Simulation summary

r²SCAN run on zinc molybdenum oxide (Zn3MoO6) (space group Pban, No. 50) finished: magnetic moment = 0.0 μB/atom
r2SCAN+rVV10 run on Sn3Se5 (space group P21/m) finished: formation energy per atom = -0.4 eV/atom
r²SCAN run on ruthenium osmium oxide (RuOs2O6) (space group Pbcn, No. 60), (1 1 0) surface finished: surface energy γ = 1.8 J m-2
r²SCAN run on fergusonite LaNbO4 (space group C2/c) finished: bulk modulus K = 103 GPa [measured: bulk modulus = 111 GPa]